interstitial H in amorphous In-W-Zn oxide (In:W:Zn = 3:1:2), 155-atom sample no. 4 / DFT-HSE06 (remark: a learned potential made the glass; the activation energy is too high, to judge by measurements on In-Ga-Zn oxides) / long-range migration barrier from the lowest-energy site, charge state +1 1.57 eV